DFT results

[r²SCAN ΔSCF on r²SCAN+rVV10 geometries] H-covered Ru(0001) (θ = 1 ML, fcc sites), surface Ru atom (bonded to 2 H and 9 Ru, and to C of the adsorbate; level with the adsorbate-free surface's top heavy atom; one of 3 alike) beside intact adsorbed CH2, coverage 0.99 per nm² (remark: a bond of the surface opens): core-level Ru 3d5/2 binding energy (from the Fermi level, calibrated to one measured line) = 279.91 eV, core-level Ru 3d5/2 binding-energy shift (relative to the substrate's own line) = -0.08 eV, initial-state part of the Ru 3d5/2 shift (relative to the substrate's own line) = -0.02 eV, final-state (screening) part of the Ru 3d5/2 shift (relative to the substrate's own line) = -0.06 eV
[RPBE ΔSCF on r²SCAN+rVV10 geometries] clean RuAl(110), surface Ru atom (bonded to 6 Al and 4 Ru, and to N of the adsorbate; 0.1 Å above the adsorbate-free surface's top heavy atom; one of 2 alike) beside adsorbed atomic N, coverage 1.00 per nm² (remark: its lab check passed, but had no case like this; its calibration, in a metal, may not carry over): core-level Ru 3d5/2 binding energy (from the Fermi level, calibrated to one measured line) = 279.38 eV